At the r²SCAN level, RbZr5ON5 [P21/m, #11] shows a mass per unit volume of 6.53 g/cm3, a formation energy with respect to competing phases of 56 meV per atom, an atomisation energy per atom of 6.60 eV per atom and a density of states at the Fermi level of 0.07 per eV per atom. According to r²SCAN, CuVMoTeO8 [P-1] has a mass per unit volume of 4.41 g/cm3 and an atomisation energy per atom of 4.99 eV per atom. According to r²SCAN, CaNiSi [Pnma, #62] has a mass per unit volume of 4.15 g/cm3. According to HSEsol, BiCu12Cd5InGe5Te24 [C2] has a mass per unit volume of 6.16 g/cm3 and a formation energy with respect to competing phases of 31 meV per atom. At the r²SCAN level, TaVO5 [Pnma] shows a mass per unit volume of 4.50 g/cm3, a formation energy with respect to competing phases of -39 meV per atom and an atomisation energy per atom of 6.67 eV per atom. According to r2SCAN+rVV10, Cs7Ca2H11 [I4/mmm, #139] has a mass per unit volume of 3.34 g/cm3, a formation energy with respect to competing phases of 3 meV per atom and an atomisation energy per atom of 2.20 eV per atom. At the r2SCAN+rVV10 level, MoTeSe [P-6m2, #187] shows a mass per unit volume of 7.28 g/cm3, a formation energy with respect to competing phases of 31 meV per atom and an atomisation energy per atom of 4.24 eV per atom. At the r²SCAN level, LaScSb [I4/mmm, #139] shows a mass per unit volume of 5.83 g/cm3, a formation energy with respect to competing phases of -16 meV per atom, an atomisation energy per atom of 4.54 eV per atom and a density of states at the Fermi level of 0.66 per eV per atom. According to r²SCAN, YSiTe3 [R-3, #148] has a mass per unit volume of 4.76 g/cm3, a formation energy with respect to competing phases of 9 meV per atom and an atomisation energy per atom of 4.04 eV per atom. According to r²SCAN, TlLaSe2 [P63/mmc, #194] has a mass per unit volume of 6.41 g/cm3, a formation energy with respect to competing phases of 7 meV per atom and an atomisation energy per atom of 4.43 eV per atom. At the r²SCAN level, disilver trioxide [Fdd2, #43] shows a mass per unit volume of 7.00 g/cm3, a formation energy with respect to competing phases of 86 meV per atom and an atomisation energy per atom of 2.90 eV per atom. As measured, it has a density of 7.084 g/cm³. According to r2SCAN+rVV10, MgNiAl6V6O24(AsO4)2 [R3, #146] has a mass per unit volume of 3.60 g/cm3, a formation energy with respect to competing phases of 145 meV per atom and an atomisation energy per atom of 5.68 eV per atom. At the r²SCAN level, AgPdO2 [Pmmm, #47] shows a mass per unit volume of 7.50 g/cm3, a formation energy with respect to competing phases of 38 meV per atom, an atomisation energy per atom of 3.56 eV per atom and a density of states at the Fermi level of 0.38 per eV per atom. At the r²SCAN level, Fe2P-type Pt2Ge shows a mass per unit volume of 16.55 g/cm3, a formation energy with respect to competing phases of 69 meV per atom, an atomisation energy per atom of 5.42 eV per atom and a density of states at the Fermi level of 0.19 per eV per atom. At the r²SCAN level, In2SiO5 [P21/c] shows a mass per unit volume of 6.05 g/cm3, a formation energy with respect to competing phases of 62 meV per atom and an atomisation energy per atom of 5.20 eV per atom. At the r²SCAN level, Mo3N [Amm2, #38] shows a mass per unit volume of 9.68 g/cm3, a formation energy with respect to competing phases of 81 meV per atom, an atomisation energy per atom of 5.61 eV per atom and a density of states at the Fermi level of 0.69 per eV per atom.